Simulation summary

## Cu2Ag [I4/mmm]
r²SCAN results
theoretical VBM–CBM gap: 0.00 eV

## C4Cl4S3 [P-1], under 2 GPa pressure
EV93 results
remark: doubtful
average electron effective mass: 1.74 m_e